First-principles data

With DFT-HSE06, we obtain for a zinc vacancy paired with silver incorporated on the zinc sublattice (V_Zn–Ag_Zn) in B4 ZnO (charge -2, spin 1/2, about Cs symmetry, nucleus: Ag with 4 O at 1.97 to 2.39 Å, part of the defect and with the most spin) (remark: transition-metal guests' couplings missed their lab check; the orbital term is left out, and may be large) an isotropic component of the silver-107 hyperfine tensor of -148 MHz and a b(¹⁰⁷Ag) (A∥ = a + 2b) of -31.9 MHz.